Computed values

Al-terminated L12 Al3Sc(100) with one adsorbed C atom per cell, 134 Å² surface cell by DFT-r2SCAN → average Al-C bonding distance, added atoms to substrate atoms 2.02 angstrom, average Sc-C bonding distance, added atoms to substrate atoms 2.46 angstrom